Calculated properties

Formula & Symmetry & System & Method & Remark & Result \\
\hline
intermetallic Hf$_{4}$GaSn & No. 124 & 1 + 1 superlattice & MS-B86bl & doubtful & optical constant n at 193 nm 2.031 \\
yttrium bismuth oxide Y$_{2}$BiO$_{2}$ & No. 139 & - & r²SCAN & - & optical constant n at 193 nm 1.422; extinction coefficient κ (λ = 193 nm) 1.325 \\